Calculated properties

Compound & Case & Functional & Remark & Result \\
\hline
Mn-decorated Σ9 [1$\bar{1}$0] (221) symmetrical tilt GB in CsCl-type RuAl (Mn on Ru sites) & areal solute density 1.25 atoms/nm² & r²SCAN + Landauer transport & this method missed its lab check on pure metals' clean boundaries; what a magnetic solute adds depends strongly on the functional; may not be converged & solute contribution to the specific grain boundary resistance 0.211 fΩ m²; resistance-area product 1.06 fΩ m²; mean electron reflection probability 59.4 %; Landauer conductance per unit cross-sectional area 0.5598 ×10¹⁵ S/m² \\
gas-phase dissociative electron attachment e⁻ + TiCl3(NMe2) → TiCl3 + NMe2⁻ & - & CCSD(T)//ωB97X-D3(BJ) & not checked against measurements; some of this molecule's thresholds have a large triples correction & thermochemical onset at 0 K 2.92 eV \\
gas-phase reaction TaCl4(NEtMe) → TaCl4(NHMe) + C2H4 & - & ωB97M-V//PBE0-D3(BJ) & not checked against measurements & ΔG$_{rxn}$ at 500 K and 1 bar 2 kJ mol⁻¹; ΔG$_{rxn}$ at 700 K and 1 bar -31 kJ mol⁻¹ \\
OH⁻ attack on Si(SiH$_{3}$)$_{3}$-H (a cluster representing silicon) with Si–H cleavage in water & 1 M etchant, 2 more waters treated explicitly, associative channel & LC-ωPBE-D3(BJ)/SMD//B3LYP-D4 & this method missed its lab check & Δ‡G at 25 °C (greatest increase from the reactants or any preceding local minimum) 71.7 kJ mol⁻¹; per-bond log10 TST rate (rate in s⁻¹) for 1 M etchant at T = 25 °C 0.2 \\
reaction Ti(CH3CH(CH3)O)2* → Ti(CH3CH(CH2)O)(CH3CH(CH3)O)* + H* on Si/Ti-terminated C54-TiSi2(131) (axes a < b < c) & - & rev-vdW-DF2 & this method missed its lab check; the barrier may be too low, as DFT didn't follow the whole path & activation barrier relative to the adsorbed reactant 0.83 eV \\
Ti diffusion along the coincidence interface of Mo(110) with Si-terminated 3C-SiC(111) & 6:5 lattice match, 19.5° rotation, strains of 2.3% and 0.2% in SiC & PBEsol & the same calculation in r2SCAN missed its lab check; an idealized interface; may depend on the cell's width & Ti interstitial/interstitialcy migration energy, [$\bar{1}$11] direction 1.05 eV; Ti interstitial/interstitialcy migration energy, [1$\bar{1}$2] direction 1.05 eV \\
hydroxylated monoclinic ZrO$_{2}$($\bar{1}$11) surface (4.5 bridging OH/nm²) & Si atom (bonded to 2 H and 2 Cl, and to 2 O of the surface) of intact adsorbed SiH2Cl2, adsorption density 0.75 nm⁻² & PBEsol ΔSCF on r²SCAN+rVV10 geometries & not checked against measurements; at best metastable, as a reacted form is lower; a bond of the surface opens & Si 2p3/2 BE shift relative to gas-phase SiH$_{2}$Cl$_{2}$ (Si bonded to 2 H and 2 Cl) -2.63 eV \\
Ge dangling bond (backed by three Si) with N in place of the Ge near the interface of SiO2 on relaxed Si0.75Ge0.25(001) & in the Si$_{0.75}$Ge$_{0.25}$, 0.6 Å away from interface 2 & HSE06 & one site in one model; one charge is only metastable; this method missed its lab check & energy of the 0/-1 transition level relative to the valence-band edge of Si$_{0.75}$Ge$_{0.25}$ 1.60 eV; energy of the 0/-2 transition level relative to the valence-band edge of Si$_{0.75}$Ge$_{0.25}$ 1.42 eV; energy of the -1/-2 transition level relative to the valence-band edge of Si$_{0.75}$Ge$_{0.25}$ 1.24 eV \\